Q: What does DFT-HSE06 give for SnAl2SrSi in P3m1?
A: The calculated energy band gap is 0.0 eV.

Task: estimate the DFT-HSE06 result for AgSbTeO6 in P-31c.
Answer: calculated energy band gap 1.9 eV

Q: What does DFT-HSE06 give for Na2Pb2OsO6 in C2/m?
A: The calculated energy band gap is 0.0 eV.

Task: estimate the DFT-HSE06 result for HfZrO4 in P-4m2.
Answer: calculated energy band gap 6.0 eV

Task: estimate the DFT-HSE06 result for CuAsSe2 in Pna2_1.
Answer: calculated energy band gap 0.6 eV

Q: What does DFT-HSE06 give for VCoS3 in P2_1/m?
A: The calculated energy band gap is 1.2 eV.

Task: estimate the DFT-HSE06 result for UBa2Cs3Te6 in C2/m.
Answer: calculated energy band gap 1.4 eV

Q: What does DFT-r2SCAN give for HfTaCu in P4/nmm?
A: The calculated energy band gap is 0.0 eV.

Task: estimate the DFT-HSE06 result for BiNa2K4Sb in P-6m2.
Answer: calculated energy band gap 0.7 eV

Task: estimate the DFT-r2SCAN result for YPd2F11 in I4/mcm.
Answer: calculated energy band gap 1.6 eV

Q: What does DFT-HSE06 give for Cr4AlLiS8 in F-43m?
A: The calculated energy band gap is 2.6 eV.

Q: What does DFT-HSE06 give for CaCs2Te2 in Ibam?
A: The calculated energy band gap is 3.1 eV.

Task: estimate the GW (G0W0@r²SCAN) result for cubic FeF3 in Pm-3m.
Answer: calculated energy band gap 5.9 eV

Task: estimate the DFT-r2SCAN result for IrKO3 in Pn-3.
Answer: calculated energy band gap 0.0 eV

Q: What does DFT-HSE06 give for TiCu6GeSe8 in F-43m?
A: The calculated energy band gap is 0.0 eV.

Task: estimate the DFT-HSE06 result for AlMg14CuO16 in Pmmm.
Answer: calculated energy band gap 2.6 eV

Q: What does DFT-HSE06 give for K2NiF4-type MnK2F4?
A: The calculated energy band gap is 4.8 eV.

Q: What does r²SCAN+U give for AcPuO6H2 in P-1?
A: The calculated energy band gap is 2.2 eV.

Q: What does r²SCAN+rVV10 give for VOF3 in Pca21?
A: The calculated energy band gap is 3.4 eV.

Task: estimate the DFT-r2SCAN result for ScCu5 in F-43m.
Answer: calculated energy band gap 0.0 eV

Q: What does DFT-HSE06 give for VHf2NaF11 in C2/m?
A: The calculated energy band gap is 4.1 eV.

Task: estimate the DFT-r2SCAN result for henmilite Ca2CuB2O12H12 in P-1.
Answer: calculated energy band gap 1.8 eV

Task: estimate the DFT-r2SCAN result for Ga12Mo in Im-3m.
Answer: calculated energy band gap 0.0 eV

Q: What does DFT-HSE06 give for PtRh6W in C2/m?
A: The calculated energy band gap is 0.0 eV.

Task: estimate the DFT-r2SCAN result for GaRhZrMg in F-43m.
Answer: calculated energy band gap 0.0 eV

Task: estimate the DFT-HSE06 result for Cu17Ca7O24 in Pm.
Answer: calculated energy band gap 3.1 eV

Q: What does DFT-HSE06 give for PbNa2I4 in Cmmm?
A: The calculated energy band gap is 3.6 eV.

Task: estimate the DFT-r2SCAN result for AuCoSc2 in P4/mmm.
Answer: calculated energy band gap 0.0 eV

Task: estimate the DFT-r2SCAN result for YGaGe in P3m1.
Answer: calculated energy band gap 0.0 eV

Task: estimate the DFT-HSE06 result for C10H8Br2CdCl2N2 in P2_1/c.
Answer: calculated energy band gap 4.7 eV

Q: What does r²SCAN+rVV10 give for C8H10N14O4 in P-1?
A: The calculated energy band gap is 2.1 eV.

Q: What does DFT-HSE06 give for CaZrO3 in R-3?
A: The calculated energy band gap is 6.5 eV.